DFT results

PET-OMat-S (machine-learned potential) predicts that VTiMnS4 [Cm, No. 8] has a shear modulus (Hill average) of 56.05 GPa, a Young's modulus (Hill average) of 119.1 GPa, a Poisson's ratio (Hill average) of 0.063, a longitudinal speed of sound in a polycrystal of 5.318 km/s, a transverse speed of sound in a polycrystal of 3.632 km/s and an elastic Debye temperature of 470.1 K.

PET-OMat-S (machine-learned potential) gives Cd9Al3Mn2 [C2, No. 5] a shear modulus (Hill average) of 21.84 GPa, a Young's modulus (Hill average) of 59.20 GPa, a highest zone-centre vibration of the computed cell of 324.7 cm⁻¹, an energy of mixing from MnAl6 and MnCd6 in the Cmcm structure of 107.9 meV/atom, a Poisson's ratio (Hill average) of 0.355 and a longitudinal speed of sound in a polycrystal of 3.661 km/s.

PET-OMat-S (machine-learned potential) predicts that PtCa2As2 [C2/m, No. 12] has a shear modulus (Hill average) of 30.21 GPa, a Young's modulus (Hill average) of 77.59 GPa, a Poisson's ratio (Hill average) of 0.284, a longitudinal speed of sound in a polycrystal of 4.045 km/s, a transverse speed of sound in a polycrystal of 2.221 km/s and an elastic Debye temperature of 259.0 K.

EAM (force field) gives Mo2W4Ta3 [P-3m1, No. 164] a shear modulus (Hill average) of 116.1 GPa, a Young's modulus (Hill average) of 302.7 GPa, an elastic constant C11 of 416.6 GPa, an elastic constant C12 of 182.0 GPa, an elastic constant C13 of 174.1 GPa and an elastic constant C33 of 419.6 GPa.

SevenNet-0 (machine-learned potential) gives Pd2Cu2InSn [I4mm] a shear modulus (Hill average) of 18.28 GPa, a Young's modulus (Hill average) of 51.79 GPa, an elastic constant C11 of 118.3 GPa, an elastic constant C12 of 97.04 GPa, an elastic constant C13 of 89.10 GPa and an elastic constant C33 of 145.6 GPa.

GGA-PBEsol predicts that PtCs2I2Br2 [Pmm2, No. 25] has a shear modulus (Hill average) of 5.39 GPa, a Young's modulus (Hill average) of 13.47 GPa, a highest zone-centre vibration of the computed cell of 211.4 cm⁻¹, a Poisson's ratio (Hill average) of 0.249, a longitudinal speed of sound in a polycrystal of 1.858 km/s and a transverse speed of sound in a polycrystal of 1.074 km/s.

PET-OMat-S (machine-learned potential) predicts that Ti2WGe2 [P4/mbm] has a shear modulus (Hill average) of 92.26 GPa, a Young's modulus (Hill average) of 233.2 GPa, an elastic constant C11 of 288.9 GPa, an elastic constant C12 of 162.4 GPa, an elastic constant C13 of 94.73 GPa and an elastic constant C33 of 229.8 GPa.

Stillinger-Weber (force field) predicts that ordered Hg0.4Zn0.6Se0.4S0.4Te0.2 [Pm, No. 6] has a shear modulus (Hill average) of 28.73 GPa, a Young's modulus (Hill average) of 76.46 GPa, a highest zone-centre vibration of the computed cell of 410.2 cm⁻¹, an energy of mixing from Hg2Zn3Se4Te and Hg2Zn3S4Te in the R3m structure of 3.333 meV/atom, a Poisson's ratio (Hill average) of 0.331 and a longitudinal speed of sound in a polycrystal of 4.234 km/s.

PET-OMat-S (machine-learned potential) gives Fe2Pt3Ni4 [C2/m] a shear modulus (Hill average) of 80.78 GPa, a Young's modulus (Hill average) of 199.1 GPa, a highest zone-centre vibration of the computed cell of 239.8 cm⁻¹, a Poisson's ratio (Hill average) of 0.232, a longitudinal speed of sound in a polycrystal of 4.150 km/s and a transverse speed of sound in a polycrystal of 2.451 km/s.

PET-OMat-S (machine-learned potential) predicts that Ni6Co3Mn [P21/m, No. 11] has a shear modulus (Hill average) of 87.13 GPa, a Young's modulus (Hill average) of 225.4 GPa, a highest zone-centre vibration of the computed cell of 293.2 cm⁻¹, a Poisson's ratio (Hill average) of 0.293, a longitudinal speed of sound in a polycrystal of 5.830 km/s and a transverse speed of sound in a polycrystal of 3.152 km/s.

PET-OMat-S (machine-learned potential) gives In4Ti2Dy [I4/mmm, No. 139] a shear modulus (Hill average) of 41.72 GPa, a Young's modulus (Hill average) of 105.4 GPa, an elastic constant C11 of 124.6 GPa, an elastic constant C12 of 57.62 GPa, an elastic constant C13 of 53.36 GPa and an elastic constant C33 of 95.90 GPa.

PET-OMAD-S+D3(BJ) (machine-learned potential) predicts that ZrSe5 [Cmcm] has a shear modulus (Hill average) of 17.94 GPa, a Young's modulus (Hill average) of 46.50 GPa and a Poisson's ratio (Hill average) of 0.296.

MACE-MPA-0 (machine-learned potential) predicts that Ni2HfAs2 [P-3m1, No. 164] has a shear modulus (Hill average) of 28.50 GPa, a Young's modulus (Hill average) of 80.02 GPa, an elastic constant C11 of 224.1 GPa, an elastic constant C12 of 111.4 GPa, an elastic constant C13 of 97.14 GPa and an elastic constant C33 of 195.8 GPa.

MACE-MPA-0 (machine-learned potential) predicts that Au2Hg2Pt4Zr [Imm2, No. 44] has a shear modulus (Hill average) of 33.47 GPa, a Young's modulus (Hill average) of 94.10 GPa, a highest zone-centre vibration of the computed cell of 167.6 cm⁻¹, a Poisson's ratio (Hill average) of 0.406, a longitudinal speed of sound in a polycrystal of 3.481 km/s and a transverse speed of sound in a polycrystal of 1.386 km/s.

PET-MAD-S 1.6 (machine-learned potential) gives Ga2AlIn2P3S3 [Pmm2, No. 25] a shear modulus (Hill average) of 26.21 GPa, a Young's modulus (Hill average) of 66.67 GPa, a highest zone-centre vibration of the computed cell of 443.8 cm⁻¹, an energy of mixing from In2Ga3P3S3 and In2Al3P3S3 in the Pmm2 structure of 10.65 meV/atom, a Poisson's ratio (Hill average) of 0.272 and a longitudinal speed of sound in a polycrystal of 4.686 km/s.

PET-OMat-S (machine-learned potential) gives ordered CuSnAs1.5Sb0.5 [C2, No. 5] a shear modulus (Hill average) of 12.49 GPa, a Young's modulus (Hill average) of 34.85 GPa, a highest zone-centre vibration of the computed cell of 232.3 cm⁻¹, a Poisson's ratio (Hill average) of 0.395, a longitudinal speed of sound in a polycrystal of 3.560 km/s and a transverse speed of sound in a polycrystal of 1.481 km/s.